Computed values

Compound, Case, Method, Remark, Result
bare Mo(110) surface, "inhibitor layer of ethanethiol (bound by EtSH → C2H5S* + ½ H2), in-plane cell area 1.54 nm²", r²SCAN+rVV10, this method missed its lab check on layers' densities and losses, "ΔE per molecule added, θ = 5.2 → 5.9 nm⁻² -2.02 eV; ΔE per molecule added, θ = 5.9 → 6.5 nm⁻² -0.84 eV"
bare Ru(0001) surface, "inhibitor layer of chlorotrimethylsilane (bound by SiMe3Cl → SiC3H8Cl* + ½ H2), in-plane cell area 1.57 nm²", rev-vdW-DF2//r²SCAN+rVV10, r2SCAN+rVV10 missed its lab check on layers' densities and losses, "ΔE per molecule added, θ = 0 → 0.6 nm⁻² -0.69 eV"
pristine Cu(100), "ordered monolayer of the phosphonic acid C2H7O3P (R-PO(OH)2 → RPO3H* + ½ H2, R = ethyl)", rev-vdW-DF2, "not checked against measurements; a small difference, which magnifies errors", differential reaction energy per molecule from 3.94 to 4.51 molecules/nm² (negative = favorable) -1.9 eV
hydroxylated m-ZrO2(-111) with 4.5 × 10¹⁴ bridging OH/cm², "inhibitor layer of pyridine (bound by pyridine → pyridine*), in-plane cell area 1.33 nm²", rev-vdW-DF2//r²SCAN+rVV10, r2SCAN+rVV10 missed its lab check on layers' densities and losses; this layer may not form, "ΔE per molecule added, θ = 0 → 0.8 nm⁻² -1.05 eV; ΔE per molecule added, θ = 0.8 → 1.5 nm⁻² -1.13 eV; ΔE per molecule added, θ = 1.5 → 2.3 nm⁻² -1.07 eV; ΔE per molecule added, θ = 2.3 → 3 nm⁻² -1.11 eV; ΔE per molecule added, θ = 3 → 3.8 nm⁻² -0.89 eV; ΔE per molecule added, θ = 3.8 → 4.5 nm⁻² -0.49 eV"
"Al2O3(0001) (α phase, clean surface)", "ordered monolayer of the sulfonic acid C6H6O3S (R-SO3H → RSO3* + H*, R = phenyl, H* on a surface anion)", BEEF-vdW on rev-vdW-DF2 geometries, "not checked against measurements; a small difference, which magnifies errors", differential reaction energy per molecule from 2.56 to 3.41 molecules/nm² (negative = favorable) -3.2 eV
amorphous SiO2 with 4.1×10¹⁴ OH/cm², "inhibitor layer of butyl(dimethylamino)dimethylsilane (bound by SiMe2(nBu)(NMe2) + H* → SiC6H15* + C2H7N), in-plane cell area 1.45 nm²", r²SCAN+rVV10, this method missed its lab check on layers' densities and losses; one patch of a glass that a learned potential made; the slab has a lower form, "ΔE per molecule added, θ = 0 → 0.7 nm⁻² -1.31 eV; ΔE per molecule added, θ = 0.7 → 1.4 nm⁻² -1.09 eV; ΔE per molecule added, θ = 1.4 → 2.1 nm⁻² -1.27 eV; ΔE per molecule added, θ = 2.1 → 2.8 nm⁻² -0.64 eV"
amorphous HfO2 with 6.7×10¹⁴ OH/cm², "inhibitor layer of trimethylamine (bound by NMe3 → NMe3*), in-plane cell area 1.19 nm²", rev-vdW-DF2//r²SCAN+rVV10, r2SCAN+rVV10 missed its lab check on layers' densities and losses; one patch of a glass that a learned potential made; this layer may not form, "ΔE per molecule added, θ = 0 → 0.8 nm⁻² -1.00 eV"
pristine W(110), "ordered monolayer of the phosphonic acid C4H11O3P (R-PO(OH)2 → RPO3H* + ½ H2, R = butyl)", BEEF-vdW on rev-vdW-DF2 geometries, "not checked against measurements; a small difference, which magnifies errors", differential reaction energy per molecule from 3.54 to 4.04 molecules/nm² (negative = favorable) -2.2 eV; differential reaction energy per molecule from 4.04 to 4.72 molecules/nm² (negative = favorable) -3.0 eV
2×1 reconstruction of Si(100) with one NH2 and one H coadsorbed on each dimer and NH2 at the same end of every dimer in a row, "inhibitor layer of butanethiol (bound by BuSH + NH2* → C4H9S* + NH3), in-plane cell area 1.18 nm²", HSE06-D3(BJ)//r²SCAN+rVV10, r2SCAN+rVV10 missed its lab check on layers' densities and losses; this layer may not form, "ΔE per molecule added, θ = 0 → 0.8 nm⁻² -0.77 eV; ΔE per molecule added, θ = 0.8 → 1.7 nm⁻² -0.85 eV; ΔE per molecule added, θ = 1.7 → 2.5 nm⁻² -0.64 eV; ΔE per molecule added, θ = 2.5 → 3.4 nm⁻² -0.59 eV"
clean TiN(100) surface, "inhibitor layer of butanoic acid (bound by nPrCOOH → C4H7O2* + ½ H2), in-plane cell area 1.78 nm²", RPBE//r²SCAN+rVV10, r2SCAN+rVV10 missed its lab check on layers' densities and losses; its electronic state is in doubt, "ΔE per molecule added, θ = 3.9 → 4.5 nm⁻² -1.58 eV; ΔE per molecule added, θ = 4.5 → 5 nm⁻² -0.18 eV; ΔE per molecule added, θ = 5 → 5.6 nm⁻² 0.37 eV; ΔE per molecule added, θ = 5.6 → 6.2 nm⁻² 3.08 eV"
Cu2O(100) with 5.6 bridging OH per nm² (a model of copper's native oxide), "inhibitor layer of acetic acid (bound by AcOH + OH* → C2H3O2* + H2O), 1.43 nm² cell", optB88-vdW//r²SCAN+rVV10, r2SCAN+rVV10 missed its lab check on layers' densities and losses, "ΔE per molecule added, θ = 4.2 → 4.9 nm⁻² -0.27 eV; ΔE per molecule added, θ = 4.9 → 5.6 nm⁻² -0.20 eV"
"disordered RuO2 layer on Ru(0001), with 3.8 OH per nm² (a model of ruthenium's native oxide)", "inhibitor layer of acetylacetone (enol) (bound by Hacac + OH* → C5H7O2* + H2O), 1.57 nm² cell", optB88-vdW//r²SCAN+rVV10, r2SCAN+rVV10 missed its lab check on layers' densities and losses; its electronic state is in doubt; one patch of a glass that a learned potential made; sensitive to the site, "ΔE per molecule added, θ = 0 → 0.6 nm⁻² -0.96 eV; ΔE per molecule added, θ = 0.6 → 1.3 nm⁻² -0.50 eV; ΔE per molecule added, θ = 1.3 → 1.9 nm⁻² -0.70 eV; ΔE per molecule added, θ = 1.9 → 2.5 nm⁻² -0.09 eV; ΔE per molecule added, θ = 2.5 → 3.2 nm⁻² 0.49 eV"